Q: What does DD-PBE0 on HSE06 geometries give for a Sc–N defect pair (Sc$_{Hf}$–N$_{O}$) in o-HfO$_2$ (No. 29) (charge +3, spin 1/2, on the O site with 3 Hf at a mean 2.10 Å, about C1 symmetry, nucleus: O with 4 Hf at 2.12 to 2.28 Å, 2.51 Å from the atom with the most spin) (remark: the electron may be partly the host's own)?
A: The isotropic ¹⁷O hyperfine coupling a is -4.62 MHz, the axial ¹⁷O hyperfine coupling b (A∥ = a + 2b) is -3.30 MHz, the quadrupole coupling eQVzz/h of ¹⁷O is -1.45 MHz and the net spin on the atom (in its Voronoi cell) is 0.018 electrons.